Calculated properties

scandium-doped AlN, hexagonal BN-like polymorph with planarity enforced, 45.8% cation-site doping, fully relaxed, single Al26Sc22N48 SQS
functional: r²SCAN+rVV10
lattice constant a: 3.482 Å
lattice constant c: 4.327 Å

Sn-doped, O-deficient polar orthorhombic Pca2_1 Hf0.5Zr0.5O2 with Sn on 6.25% of cation sites and uncompensated vacancies on 1.56% of O sites, fully relaxed, single Hf15Zr15Sn2O63 SQS
functional: r²SCAN+rVV10
remark: not checked against measurements
lattice constant a: 5.264 Å
lattice constant b: 5.029 Å
lattice constant c: 5.073 Å

wurtzite AlN with Mg on 6.25% of the cation sites and Mo on 2.08% of the cation sites, stress-free, one quasi-random Al44Mg3MoN48 cell
functional: r²SCAN+rVV10
remark: not checked against measurements
lattice constant a: 3.129 Å
lattice constant c: 4.985 Å

layer-ordered wurtzite AlN with Y on 25% of cation sites, filling one basal plane after the next adjacent one, σ = 0, Al36Y12N48 supercell
functional: DFT (LDA)
remark: not checked against measurements
lattice constant a: 3.223 Å
lattice constant c: 5.257 Å

wurtzite AlN doped with 27.1% Sc on the cation sites, (0001) thin film under -1% biaxial strain, one quasirandom Al35Sc13N48 supercell
functional: DFT (PBEsol)
remark: not checked against measurements
lattice constant a: 3.202 Å
lattice constant c: 5.054 Å

wurtzite AlN doped with 25% Sc on the cation sites, (0001) thin film under 0% biaxial strain, one quasirandom Al36Sc12N48 supercell
functional: r²SCAN+rVV10
remark: not checked against measurements
lattice constant a: 3.220 Å
lattice constant c: 4.997 Å

wurtzite GaN carrying Mg on the cation sublattice at 4.17% site occupancy and O on the anion sublattice at 4.17% site occupancy, fully relaxed, single Ga46Mg2N46O2 SQS
functional: r²SCAN+rVV10
remark: not checked against measurements
lattice constant a: 3.183 Å
lattice constant c: 5.177 Å

wurtzite AlN with Mg on 8.33% of the cation sites and Si on 8.33% of the cation sites, (0001) film at +3% biaxial strain, one quasi-random Al40Mg4Si4N48 cell
functional: r²SCAN+rVV10
remark: not checked against measurements
lattice constant a: 3.202 Å
lattice constant c: 4.886 Å

Te-doped polar orthorhombic HfO2 (Pca2₁) with Te on 12.5% of cation sites, fully relaxed, single Hf28Te4O64 SQS
functional: hybrid DFT (HSE06)
remark: not checked against measurements
lattice constant a: 5.301 Å
lattice constant b: 5.067 Å
lattice constant c: 5.077 Å

rutile TiO2 supercell (8 formula units) with 1 Si substituting for Ti, pseudomorphic (110) film on IrO2, Cm symmetry, referred to the ideal rutile axes with a ≤ b
functional: DFT (LDA)
remark: not checked against measurements; for one orientation of the dopants
lattice constant a: 4.433 Å
lattice constant b: 4.433 Å
lattice constant c: 3.140 Å
volume per formula unit: 30.83 Å³
largest deviation of a cell angle from 90°: 1.1 degrees

tetragonal dihafnium silicide [I4/mcm]
functional: RPBE
lattice constant a: 6.6288 Å
lattice constant c: 5.2299 Å
observed: a = 6.553, c = 5.186 Å (Al2Cu type)

Ta-doped rutile TiO2 (4 Ta on Ti sites and 1 Ti vacancy per 12 formula units), lowest-energy config. found, stress = 0, SG Pm, ideal rutile axes a ≤ b
functional: r²SCAN+rVV10
remark: not checked against measurements; the rutile cell can't hold a distortion that may lower it
lattice constant a: 4.652 Å
lattice constant b: 4.652 Å
lattice constant c: 2.999 Å
volume per formula unit: 32.45 Å³
largest deviation of a cell angle from 90°: 0.1 degrees